{"formula": "BaN2", "sg": "C2/c", "xc": "r2SCAN meta-GGA", "avg. distance from Ba to its 10 NNs [Å]": 2.913}